r²SCAN predicts that the Si_O defect in tetragonal zirconia (remark: this charge state isn't settled) has a distance from the Si atom to its nearest neighbour, O (charge +6) of 1.73 Å, a displacement of the Si atom from the lattice site (charge +6) of 2.49 Å, a distance from the Si atom to its nearest neighbour, O (charge +4) of 1.69 Å, a displacement of the Si atom from the lattice site (charge +4) of 1.82 Å, a distance from the Si atom to its nearest neighbour, Zr (charge -2) of 2.43 Å and a displacement of the Si atom from the lattice site (charge -2) of 0.56 Å.